{"compound": "CsCl-type SmRh(100) grown on tetragonal CsAuCl3(001)", "method": "r2SCAN+rVV10", "remark": "this method failed a lab check: work of separation", "W_sep [J m-2]": 0.51}
{"compound": "Cu(001) on CaO(110) (rock salt structure)", "method": "r2SCAN+rVV10", "remark": "this method failed a lab check: a work of adhesion's change between two substrates", "W_sep [J m-2]": 1.66, "Wad (capped at 2γ_metal) [J m-2]": 1.66, "contact angle θ [°]": 100}